Q: What does DFT-PBE give for a Te_Pt× center (next to 1 S, 3 Se and 2 Te) in Pt₂SSe₂Te (Cm) (36-atom host supercell, chemical potentials taken from the elemental phases) (remark: doubtful: it includes the strain energy of another functional's geometry)?
A: The defect formation energy is 2.15 eV.

Task: estimate the PET-OMAD-S (machine-learned potential) result for a v_Pt× center (next to 6 Te) in mitrofanovite Pt₃Te₄ (28-atom supercell, Te-rich conditions).
Answer: defect formation energy 1.66 eV

Q: What does r2SCAN+rVV10 give for a neutral O interstitial in FeNi (R-3m) (32-atom cell, Ni-rich) (remark: doubtful: it includes the strain energy of another functional's geometry)?
A: The defect formation energy is -0.15 eV.

Q: What does PET-MAD-S 1.6 (machine-learned potential) give for an Au_Li× center in AuLiZn₂ (Fm3̄m) (32-atom host supercell, chemical potentials taken from the elemental phases)?
A: The defect formation energy is 0.60 eV.

Q: What does r2SCAN+rVV10 give for a Cᵢ× center in Ge₇C (C2/m) (32-atom supercell, C-rich conditions) (remark: doubtful: it includes the strain energy of another functional's geometry)?
A: The defect formation energy is 2.89 eV.

Q: What does PET-OMat-S (machine-learned potential) give for a v_Se× center (3-fold site) in Mo₄GaSe₈ (F4̄3m) (26-atom host supercell, chemical potentials taken from the elemental phases)?
A: The defect formation energy is 3.25 eV.

Q: What does rev-vdW-DF2 give for a Mo_Te× center (next to 3 Mo) in WMoSe₂Te₂ (P3m1) (24-atom host supercell, chemical potentials taken from the elemental phases)?
A: The defect formation energy is 4.19 eV.

Task: estimate the SevenNet-0 (machine-learned potential) result for a v_Ge× center (site 5 of 5) in Sn₂Ge₅Si (P3m1) (32-atom supercell at -2.4% equibiaxial strain parallel to (0001), pure elements as reservoirs).
Answer: defect formation energy 0.58 eV

Q: What does rev-vdW-DF2 give for a v_Ta× center in TaMoC₂ (P6̄m2) (36-atom host supercell, chemical potentials taken from the elemental phases) (remark: doubtful: it includes the strain energy of another functional's geometry)?
A: The defect formation energy is 5.00 eV.

Q: What does DFT-PBEsol give for a Pd_As× center in Pd₅InAs (P4/mmm) (28-atom host supercell, chemical potentials taken from the elemental phases)?
A: The defect formation energy is 3.49 eV.

Q: What does DFT-PBEsol give for a v_Pb× center (next to 6 S) in Pb₄S₂SeTe (R3m) (32-atom host supercell, chemical potentials taken from the elemental phases) (remark: doubtful: it includes the strain energy of another functional's geometry)?
A: The defect formation energy is 2.39 eV.

Q: What does SevenNet-l3i5 (machine-learned potential) give for a v_O× center (next to 2 Hf) in Ba₂HfZrO₆ (P4/mmm) (30-atom host supercell, chemical potentials taken from the elemental phases)?
A: The defect formation energy is 6.96 eV.

Task: estimate the vdW-DF result for a Cᵢ× center in MoN (P6₃/mmc) (32-atom supercell, Mo-rich conditions) (remark: doubtful: it includes the strain energy of another functional's geometry).
Answer: defect formation energy 4.81 eV

Task: estimate the DFT-PBEsol result for a Mg_Ge× center in Mg₂GeSiO₆ (R3) (40-atom host supercell, chemical potentials taken from the elemental phases).
Answer: defect formation energy 2.77 eV

Task: estimate the optB88-vdW result for a neutral Zn interstitial in MgZn3O4 (R3m) (32-atom cell, from the pure elements) (remark: doubtful: it includes the strain energy of another functional's geometry).
Answer: defect formation energy 3.80 eV

Q: What does vdW-DF2 give for a Ge_Zn× center in Zn₄GeSiO₈ (I4̄) (28-atom host supercell, chemical potentials taken from the elemental phases) (remark: doubtful: it includes the strain energy of another functional's geometry)?
A: The defect formation energy is 2.50 eV.